DFT results

Calculations on ZrSnSi2O8 in I-4 with PBEsol yield a mean electron mass of 0.47 m_e.

Calculations on CoFe₃N₄ in Fmm2, orthorhombic with PBEsol yield a density of states within about 0.4 eV of the Fermi level of 0.617 states/eV per atom and an energy relative to the Pc order of 2.373 meV/atom.

With mBEEF, we obtain for RaAg₂SiSe₄ in I222, orthorhombic a mean electron mass of 0.24 m_e.

With r2SCAN, we obtain for Ca₂Al₃Ga₅ in Amm2, orthorhombic (biaxially strained by +3% in the (010) plane) a density of states within about 0.2 eV of the Fermi level of 0.208 states/eV per atom and a mean in-plane stress, positive in tension of 3.275 GPa.

With HSE06, we obtain for Cr2Te2BrI in Pmm2 (spins alternating (110) planes) a largest spin moment on one atom of 3.299 μB.

With TASK, we obtain for PbGaBO₄ in Pnma, orthorhombic a mean electron mass of 0.83 m_e.

Calculations on Pb2Hg2SSe3 in R3m with r2SCAN yield a volume of 32.9 Å³/atom.

With EAM (force field), we obtain for FePd₄Ni₄ in C2/m, monoclinic (biaxially strained by +2% in the (100) plane) a volume of 13.3 Å³/atom.

With r2SCAN, we obtain for SrPdCu4 in P-6m2 (+1.5% biaxial strain in the (0001) plane) a strain normal to the (0001) plane of -1.243 %.

Calculations on Na₃VSSe₃ in R3m, rhombohedral with HSE12s yield a theoretical band gap of 2.78 eV.

Calculations on PtPd4Ag3Au in Imm2 with SOGGA11 yield a density of states within about 0.2 eV of the Fermi level of 0.568 states/eV per atom.

With r²SCAN+rVV10, we obtain for ScSb₃Se₆ in R3̄m, rhombohedral (remark: doubtful: the gap is so narrow that the bands may be crossed or inverted) a theoretical band gap of 0.13 eV.